Simulation summary

Q: What does DFT (PBEsol) give for Mg₄CsP₂As (space group P4/mmm, #123)?
A: The B0 is 30 GPa.

Task: estimate the r2SCAN meta-GGA result for ZnLiSeCl (space group R3m, #160).
Answer: electron effective mass m* 0.20 m_0

Q: What does r2SCAN+SOC give for CdRbSbCl₆ (space group P312, #149)?
A: The calculated band gap is 3.51 eV.

Task: estimate the PET-OMat-S (machine-learned potential) result for Pd₂Nb (space group Immm, #71).
Answer: mean atomic volume 16.0 Å3/atom